At the DFT-HSE06 level, O_2Ge≡Si• near the interface of SiO2 on Ge(001) (1.1 Å into the amorphous SiO2 from interface 2, total charge 0, reaction: Si• + NH3 → Si-NH2 + H) (remark: one path at one site in one model; the bonds that change differ from those named; the released atom ends up bonded, not free; an end point may not be fully relaxed; the path dips below its end; the products have a lower arrangement; not checked against measurements) shows a ΔEFS vs. DB⁰ + NH3(g) of 0.06 eV.